{"compound": "BaAg2F8", "space_group": "I422, no. 97", "method": "DFT (r2SCAN)", "nearest neighbours (Ag–F) [Å]": 1.92, "nearest neighbours (Ba–F) [Å]": 2.68}
{"compound": "CaLa2Sb2", "space_group": "P4/mbm, no. 127", "method": "r2SCAN+rVV10", "nearest neighbours (La–Sb) [Å]": 3.23, "nearest neighbours (Ca–Sb) [Å]": 3.24}
{"compound": "Ca7CoN6", "space_group": "Pbcn", "method": "DFT (r2SCAN)", "nearest neighbours (Co–N) [Å]": 1.88, "nearest neighbours (Ca–N) [Å]": 2.32}
{"compound": "C13H15N3O2", "space_group": "P2_1/m, no. 11", "method": "r2SCAN+rVV10", "nearest neighbours (C–H) [Å]": 1.08, "nearest neighbours (C–O) [Å]": 1.21, "nearest neighbours (C–C) [Å]": 1.38, "nearest neighbours (N–N) [Å]": 1.39, "nearest neighbours (C–N) [Å]": 1.41}